{"formula": "α-cristobalite SiO2(101) with 4.9 single silanols per nm²", "case": "reaction O-GeH3* + H2O → O-GeH2(OH)* + H2 (co-reactant's ligand exchange; following O-H* + Ge2H6 → O-GeH3* + GeH4; the grafted Ge is bonded to one O of the surface; GeH3 = germyl), 1.63 nm² cell", "xc": "transition-state theory on r2SCAN+rVV10", "remark": "this method missed its lab check on barriers", "log10 of the reaction rate per free site (s⁻¹) from the gas phase at 1 Torr and 100 °C": -12.6, "log10 of the reaction rate per free site (s⁻¹) from the gas phase at 1 Torr and 200 °C": -10.0, "log10 of the reaction rate per free site (s⁻¹) from the gas phase at 1 Torr and 300 °C": -8.3, "log10 of the reaction rate per free site (s⁻¹) from the gas phase at 1 Torr and 400 °C": -7.1, "base-10 logarithm of the forward reaction rate constant (s⁻¹) from the adsorbed complex at 100 °C": -10.9, "base-10 logarithm of the forward reaction rate constant (s⁻¹) from the adsorbed complex at 200 °C": -6.5}
{"formula": "hydrogen-terminated germanium (111) with one Ge-H bond per top-layer atom", "case": "etch step (*Ge)3GeH + N2O(g) → (*Ge)2GeH-O-*Ge + N2(g) (N2O inserting O into the Ge-Ge back bond), in-plane cell area of 1.25 nm²", "xc": "transition-state theory on HSE06-D3(BJ)//r2SCAN+rVV10 with a ωB97M-V cluster correction", "remark": "r2SCAN+rVV10 missed its lab check on barriers; a lower path may exist", "log10 of the reaction rate per free site in s⁻¹ from the gas phase at 1 Torr and 25 °C": -36.0, "log10 of the reaction rate per free site in s⁻¹ from the gas phase at 1 Torr and 250 °C": -18.9, "log10 of the reaction rate per free site in s⁻¹ from the gas phase at 1 Torr and 600 °C": -9.7, "log10 k (k in s⁻¹, reaction from the adsorbed state, 25 °C)": -28.9, "log10 k (k in s⁻¹, reaction from the adsorbed state, 250 °C)": -11.1}
{"formula": "amorphous Al2O3 with 7.2 F per nm²", "case": "ligand transfer F* + Zn(CH3)2 → CH3* + ZnF(CH3), which hands CH3 to a top Al atom (originally bonded to 2 O and 2 F), 1.11 nm² cell", "xc": "transition-state theory on ωB97M-V//r2SCAN+rVV10", "remark": "r2SCAN+rVV10 missed its lab check on barriers; one patch of a glass that a learned potential made; the products lie above the transition state; the surface is metastable, as it has a lower form", "log10 of the reaction rate per free site (s⁻¹) from the gas at 1 Torr and 150 °C": 1.5, "log10 of the reaction rate per free site (s⁻¹) from the gas at 1 Torr and 250 °C": 1.5, "log10 of the reaction rate per free site (s⁻¹) from the gas at 1 Torr and 350 °C": 1.5, "log10 of the surface reaction rate constant in s⁻¹ at 150 °C, from the adsorbed state": 5.8, "log10 of the surface reaction rate constant in s⁻¹ at 250 °C, from the adsorbed state": 7.0, "log10 of the surface reaction rate constant in s⁻¹ at 350 °C, from the adsorbed state": 7.8}
{"formula": "hydrogen-terminated silicon (110) with one Si-H bond per top-layer atom", "case": "etch step (*Si)(*SiH)2Si(CH3) + HCl(g) → (*Si)(*SiH)SiCl(CH3) + *SiH2 (HCl breaking the Si-Si chain bond), in-plane cell area of 1.25 nm²", "xc": "transition-state theory on rev-vdW-DF2//r2SCAN+rVV10", "remark": "r2SCAN+rVV10 missed its lab check on barriers", "log10 of the reaction rate per free site in s⁻¹ from the gas phase at 1 Torr and 25 °C": -23.5, "log10 of the reaction rate per free site in s⁻¹ from the gas phase at 1 Torr and 250 °C": -12.3, "log10 of the reaction rate per free site in s⁻¹ from the gas phase at 1 Torr and 600 °C": -6.2, "log10 k (k in s⁻¹, reaction from the adsorbed state, 25 °C)": -17.2, "log10 k (k in s⁻¹, reaction from the adsorbed state, 250 °C)": -5.0}
{"formula": "clean GaN(10-10)", "case": "reaction C3H8(g) → CH(CH3)2* + H* (dissociative adsorption; CH(CH3)2 goes to the Ga atom and H to the N atom) at two top atoms that face each other across a trough (bare Ga and bare N), 1.32 nm² cell", "xc": "transition-state theory on r2SCAN+rVV10", "remark": "this method missed its lab check on barriers", "log10 of the reaction rate per free site in s⁻¹ from the gas at 1 Torr and 700 °C": 0.2, "log10 of the reaction rate per free site in s⁻¹ from the gas at 1 Torr and 900 °C": 0.5, "log10 of the reaction rate per free site in s⁻¹ from the gas at 1 Torr and 1100 °C": 0.8, "log10 of the surface reaction rate constant in s⁻¹, starting from the adsorbed state, at 700 °C": 8.4, "log10 of the surface reaction rate constant in s⁻¹, starting from the adsorbed state, at 900 °C": 9.1, "log10 of the surface reaction rate constant in s⁻¹, starting from the adsorbed state, at 1100 °C": 9.5}